Simulation summary

## tetragonal Ag₄BiMg₅ [P4/mmm, no. 123]
r2SCAN results
unscreened plasma energy of the conduction electrons: 6.54 eV
minimum Drude plasma frequency over polarization directions: 5.42 eV
lowest plasmon energy: 9.60 eV
plasmonic figure of merit −ε′/ε″ at 633 nm: 1.5
solar absorptance of an opaque sample: 17 %
luminous transmittance of a 10 nm thick film: 24 %

## tetragonal CuInPd₂ [I4/mmm, no. 139]
r2SCAN results
unscreened plasma energy of the conduction electrons: 7.07 eV
minimum Drude plasma frequency over polarization directions: 6.17 eV
plasmonic figure of merit −ε′/ε″ at 633 nm: 0.42
solar absorptance of an opaque sample: 33 %
luminous transmittance of a 10 nm thick film: 31 %
hyperbolic bandwidth: 0.00 eV

## hexagonal LaPt₃Zn₂ [P6/mmm, no. 191]
r2SCAN results
unscreened plasma energy of the conduction electrons: 4.91 eV
minimum Drude plasma frequency over polarization directions: 3.66 eV
lowest plasmon energy: 12.22 eV
plasmonic figure of merit −ε′/ε″ at 633 nm: 0.12
solar absorptance of an opaque sample: 37 %
luminous transmittance of a 10 nm thick film: 24 %

## tetragonal AgLa₂Pd₃Sn₄ [P4̄m2, no. 115]
r2SCAN results
unscreened plasma energy of the conduction electrons: 4.82 eV
minimum Drude plasma frequency over polarization directions: 4.18 eV
lowest plasmon energy: 12.22 eV
plasmonic figure of merit −ε′/ε″ at 633 nm: 0.25
solar absorptance of an opaque sample: 43 %
luminous transmittance of a 10 nm thick film: 37 %

## La4Pd12Zn [Im-3m]
r2SCAN results
unscreened plasma energy of the conduction electrons: 3.14 eV
lowest plasmon energy: 9.91 eV
solar absorptance of an opaque sample: 51 %
luminous transmittance of a 10 nm thick film: 23 %
mean imaginary part of the interband dielectric function from 800 to 2500 nm: 15

## hexagonal Fe₃SiTi₂ [P6₃/mmc, no. 194]
r2SCAN results
unscreened plasma energy of the conduction electrons: 2.72 eV
minimum Drude plasma frequency over polarization directions: 2.17 eV
lowest plasmon energy: 19.08 eV
solar absorptance of an opaque sample: 39 %
luminous transmittance of a 10 nm thick film: 17 %
hyperbolic bandwidth: 0.00 eV

## orthorhombic SbSnTa [Fddd, no. 70]
r2SCAN results
unscreened plasma energy of the conduction electrons: 2.96 eV
minimum Drude plasma frequency over polarization directions: 2.51 eV
lowest plasmon energy: 16.98 eV
solar absorptance of an opaque sample: 46 %
luminous transmittance of a 10 nm thick film: 17 %
hyperbolic bandwidth: 0.00 eV

## PdPtBi [C2/m]
r2SCAN results
unscreened plasma energy of the conduction electrons: 4.83 eV
minimum Drude plasma frequency over polarization directions: 3.97 eV
lowest plasmon energy: 11.35 eV
plasmonic figure of merit −ε′/ε″ at 633 nm: 0.42
solar absorptance of an opaque sample: 36 %
luminous transmittance of a 10 nm thick film: 25 %

## CaPd2Ge [Pnma]
r2SCAN results
unscreened plasma energy of the conduction electrons: 3.69 eV
minimum Drude plasma frequency over polarization directions: 3.31 eV
lowest plasmon energy: 12.63 eV
solar absorptance of an opaque sample: 47 %
luminous transmittance of a 10 nm thick film: 28 %
hyperbolic bandwidth: 0.00 eV

## monoclinic Ca₂CuRh [P2₁/m, no. 11]
r2SCAN results
unscreened plasma energy of the conduction electrons: 2.69 eV
minimum Drude plasma frequency over polarization directions: 2.28 eV
lowest plasmon energy: 8.34 eV
plasmonic figure of merit −ε′/ε″ at 633 nm: 0.16
solar absorptance of an opaque sample: 46 %
luminous transmittance of a 10 nm thick film: 34 %

## SrZn2GeSi [I4mm]
r2SCAN results
unscreened plasma energy of the conduction electrons: 3.86 eV
minimum Drude plasma frequency over polarization directions: 3.07 eV
lowest plasmon energy: 13.92 eV
solar absorptance of an opaque sample: 49 %
luminous transmittance of a 10 nm thick film: 20 %
hyperbolic bandwidth: 0.00 eV

## monoclinic AuBi₃Ni [P2₁/m, no. 11]
r²SCAN+rVV10 results
unscreened plasma energy of the conduction electrons: 4.42 eV
minimum Drude plasma frequency over polarization directions: 3.89 eV
lowest plasmon energy: 13.53 eV
plasmonic figure of merit −ε′/ε″ at 633 nm: 0.20
solar absorptance of an opaque sample: 35 %
luminous transmittance of a 10 nm thick film: 17 %

## tetragonal Ge₃LaPt₂ [I4/mmm, no. 139]
r2SCAN results
unscreened plasma energy of the conduction electrons: 4.08 eV
minimum Drude plasma frequency over polarization directions: 3.06 eV
lowest plasmon energy: 14.50 eV
solar absorptance of an opaque sample: 46 %
luminous transmittance of a 10 nm thick film: 31 %
hyperbolic bandwidth: 0.00 eV

## La2Zn7Sn [P-4m2]
r2SCAN results
unscreened plasma energy of the conduction electrons: 4.45 eV
minimum Drude plasma frequency over polarization directions: 3.59 eV
lowest plasmon energy: 12.67 eV
plasmonic figure of merit −ε′/ε″ at 633 nm: 0.09
solar absorptance of an opaque sample: 39 %
luminous transmittance of a 10 nm thick film: 22 %

## hexagonal AlPd₃Zr₂ [P6₃/mmc, no. 194]
r2SCAN results
unscreened plasma energy of the conduction electrons: 3.29 eV
minimum Drude plasma frequency over polarization directions: 2.79 eV
lowest plasmon energy: 14.66 eV
plasmonic figure of merit −ε′/ε″ at 633 nm: 0.19
solar absorptance of an opaque sample: 37 %
luminous transmittance of a 10 nm thick film: 22 %

## tetragonal CrIrRh₂ [P4/mmm, no. 123]
r2SCAN results
unscreened plasma energy of the conduction electrons: 6.78 eV
lowest plasmon energy: 9.39 eV
plasmonic figure of merit −ε′/ε″ at 633 nm: 0.63
solar absorptance of an opaque sample: 24 %
luminous transmittance of a 10 nm thick film: 12 %
hyperbolic bandwidth: 0.00 eV

## InBi [P63/m]
r²SCAN+rVV10 results
unscreened plasma energy of the conduction electrons: 4.34 eV
minimum Drude plasma frequency over polarization directions: 4.19 eV
lowest plasmon energy: 12.11 eV
plasmonic figure of merit −ε′/ε″ at 633 nm: 0.65
solar absorptance of an opaque sample: 24 %
luminous transmittance of a 10 nm thick film: 13 %

## orthorhombic AlBIr₂Y [Cmcm, no. 63]
r2SCAN results
unscreened plasma energy of the conduction electrons: 3.59 eV
minimum Drude plasma frequency over polarization directions: 2.76 eV
lowest plasmon energy: 16.73 eV
solar absorptance of an opaque sample: 47 %
luminous transmittance of a 10 nm thick film: 30 %
hyperbolic bandwidth: 0.00 eV

## LaY2Mg3Ir3 [Amm2]
r2SCAN results
unscreened plasma energy of the conduction electrons: 2.91 eV
minimum Drude plasma frequency over polarization directions: 2.73 eV
lowest plasmon energy: 12.07 eV
plasmonic figure of merit −ε′/ε″ at 633 nm: 0.05
solar absorptance of an opaque sample: 41 %
luminous transmittance of a 10 nm thick film: 21 %

## cubic Ca₁₂Cu₆In [Im3̄, no. 204]
r2SCAN results
unscreened plasma energy of the conduction electrons: 2.29 eV
lowest plasmon energy: 10.12 eV
plasmonic figure of merit −ε′/ε″ at 633 nm: 0.65
solar absorptance of an opaque sample: 35 %
luminous transmittance of a 10 nm thick film: 43 %
mean imaginary part of the interband dielectric function from 800 to 2500 nm: 37

## BaAu3Bi [C2/m]
r²SCAN+rVV10 results
unscreened plasma energy of the conduction electrons: 3.94 eV
minimum Drude plasma frequency over polarization directions: 1.85 eV
lowest plasmon energy: 11.02 eV
plasmonic figure of merit −ε′/ε″ at 633 nm: 0.27
solar absorptance of an opaque sample: 42 %
luminous transmittance of a 10 nm thick film: 33 %

## tetragonal FeMoNiRh [I4̄m2, no. 119]
r2SCAN results
unscreened plasma energy of the conduction electrons: 4.51 eV
minimum Drude plasma frequency over polarization directions: 4.11 eV
lowest plasmon energy: 13.68 eV
solar absorptance of an opaque sample: 36 %
luminous transmittance of a 10 nm thick film: 11 %
hyperbolic bandwidth: 0.00 eV

## orthorhombic Al₂Ga₄La [Immm, no. 71]
r2SCAN results
unscreened plasma energy of the conduction electrons: 3.81 eV
minimum Drude plasma frequency over polarization directions: 1.92 eV
lowest plasmon energy: 13.95 eV
solar absorptance of an opaque sample: 38 %
luminous transmittance of a 10 nm thick film: 13 %
hyperbolic bandwidth: 0.10 eV

## Pt3GeBi5 [P31m]
r²SCAN+rVV10 results
unscreened plasma energy of the conduction electrons: 4.55 eV
minimum Drude plasma frequency over polarization directions: 4.44 eV
lowest plasmon energy: 16.09 eV
plasmonic figure of merit −ε′/ε″ at 633 nm: 0.01
solar absorptance of an opaque sample: 36 %
luminous transmittance of a 10 nm thick film: 14 %

## orthorhombic GaIn₂Pt₂ [Immm, no. 71]
r2SCAN results
unscreened plasma energy of the conduction electrons: 6.82 eV
minimum Drude plasma frequency over polarization directions: 5.47 eV
lowest plasmon energy: 13.87 eV
plasmonic figure of merit −ε′/ε″ at 633 nm: 0.40
solar absorptance of an opaque sample: 36 %
luminous transmittance of a 10 nm thick film: 34 %

## CTi₂Tl MAX phase
r2SCAN results
unscreened plasma energy of the conduction electrons: 3.58 eV
minimum Drude plasma frequency over polarization directions: 1.79 eV
lowest plasmon energy: 12.17 eV
solar absorptance of an opaque sample: 46 %
luminous transmittance of a 10 nm thick film: 22 %
hyperbolic bandwidth: 0.00 eV

## tetragonal MgMnPt₂ [P4/mmm, no. 123]
r2SCAN results
unscreened plasma energy of the conduction electrons: 5.35 eV
minimum Drude plasma frequency over polarization directions: 4.76 eV
plasmonic figure of merit −ε′/ε″ at 633 nm: 0.28
solar absorptance of an opaque sample: 36 %
luminous transmittance of a 10 nm thick film: 28 %
hyperbolic bandwidth: 0.00 eV

## hexagonal Ge₃Sr₂Zn₆ [P6̄2m, no. 189]
r2SCAN results
unscreened plasma energy of the conduction electrons: 2.92 eV
minimum Drude plasma frequency over polarization directions: 1.97 eV
lowest plasmon energy: 13.05 eV
onset of interband transitions: 0.43 eV
solar absorptance of an opaque sample: 50 %
luminous transmittance of a 10 nm thick film: 18 %

## tetragonal Ir₃La₂P₄Ru [P4̄m2, no. 115]
r2SCAN results
unscreened plasma energy of the conduction electrons: 3.59 eV
minimum Drude plasma frequency over polarization directions: 2.24 eV
lowest plasmon energy: 18.35 eV
solar absorptance of an opaque sample: 52 %
luminous transmittance of a 10 nm thick film: 30 %
hyperbolic bandwidth: 0.00 eV

## tetragonal BiSn₄Te₃ [I4/mmm, no. 139]
r²SCAN+rVV10 results
unscreened plasma energy of the conduction electrons: 4.03 eV
minimum Drude plasma frequency over polarization directions: 3.25 eV
lowest plasmon energy: 5.56 eV
plasmonic figure of merit −ε′/ε″ at 633 nm: 0.68
solar absorptance of an opaque sample: 27 %
luminous transmittance of a 10 nm thick film: 12 %

## Y2As [Pnma]
r²SCAN+rVV10 results
unscreened plasma energy of the conduction electrons: 2.24 eV
lowest plasmon energy: 14.90 eV
solar absorptance of an opaque sample: 55 %
luminous transmittance of a 10 nm thick film: 43 %
hyperbolic bandwidth: 0.00 eV
mean imaginary part of the interband dielectric function from 800 to 2500 nm: 23

## hexagonal Ni₂SbSc [P6₃/mmc, no. 194]
r2SCAN results
unscreened plasma energy of the conduction electrons: 3.79 eV
minimum Drude plasma frequency over polarization directions: 2.07 eV
lowest plasmon energy: 14.82 eV
solar absorptance of an opaque sample: 47 %
luminous transmittance of a 10 nm thick film: 35 %
hyperbolic bandwidth: 0.17 eV